Compound & Case & Method & Remark & Vertical photoionization energy for hole emission from charge state +6 [eV] \\
\hline
m-hafnium oxide & substitutional nitrogen on the oxygen site, oxygen site having 3 hafnium neighbours, mean distance 2.08 Å, excess of spin-up over spin-down worth 1 μB at charge +6 and 0 μB at charge +5, charge +5 relaxed to a metastable form & HISS & it has rearranged away from the named sites; an unsure charge correction; the host also self-traps holes; such values missed their lab check & 2.90 \\